Formula	Symmetry	System	Theory	μ_n at 900 K from AMSET [cm² V⁻¹ s⁻¹]	AMSET electron mobility along the second-best axis at 900 K [cm² V⁻¹ s⁻¹]	POP share of the total electron scattering rate at 900 K (pure crystal) [%]	1/τ_POP (electrons, pure crystal, 900 K) [per ps]	AMSET carrier mobility at an n-type doping level of 10¹⁹ cm⁻³ and T = 900 K [cm² V⁻¹ s⁻¹]	AMSET n-type conductivity at 900 K for n = 10¹⁹ cm⁻³ [S/cm]
MgPo	R-3m	temperature: 900, bands: hse06, carriers: electrons, doping: 19	AMSET without the carriers' screening of phonons (r2SCAN's bands fitted to HSE06's, with spin-orbit coupling)	52	55	95	145.0	46	88
Au3InO6	R-3m	temperature: 900, bands: hse06, carriers: electrons, doping: 19	AMSET without the carriers' screening of phonons (r2SCAN's bands fitted to HSE06's, with spin-orbit coupling)	3	3	97	403.8	2	4